First-principles data

Crystal & System & Theory & Remark & ΔE_bulk of the parent phase relative to the m-phase (P21/c) [meV per cation] \\
\hline
unsupported (111) nanosheet comprising 2 cationic layers of orthorhombic Pca21-Hf0.5Zr0.5O2 & polar c axis, alternating Hf/Zr planes, (1×2) surface cell, 1 O²⁻ added to the positive face and as many removed from the negative face per 91 Å² & one-shot HSE06 on r2SCAN+rVV10 orbitals and geometries & not checked against measurements & 66.1 \\
unsupported (001) nanosheet comprising 6 cationic layers of orthorhombic Pca21-ZrO2 & c as polar axis, both surfaces Cl-substituted, each with 1 × (2 Cl for one O) per 27 Å², P+ and P− faces as cut & r2SCAN+rVV10 & not checked against measurements & 34.8 \\
unsupported (011) nanosheet comprising 4 cationic layers of orthorhombic Pca21-HfO2 & polar axis along c, clean surfaces & PBEsol on r2SCAN+rVV10 geometries & not checked against measurements & 60.0 \\